Compound	Case	Theory	Remark	Hf 4f7/2 BE shift from the substrate signal [eV]
pristine monoclinic HfO₂(1̄11)	surface Hf atom (bonded to 6 O, and to N of the adsorbate; 0.9 Å below the adsorbate-free surface's top heavy atom; one of 3 alike) beside the adsorbed product of the step Ta(NMe2)5 → Ta(NMe2)4* + NMe2*, coverage 0.76 per nm²	HSE06 ΔSCF on r²SCAN+rVV10 geometries	its lab check passed, but had no case like this; the product may have lower forms; less sure for a transition metal in a compound	0.00